First-principles data

tetragonal Sc2NiGa intermetallic (P4/mmm)
functional: r2SCAN
remark: doubtful: differences from other cells or methods may come from unequal k-meshes, smearings or other settings
elastic constant C44: 60.05 GPa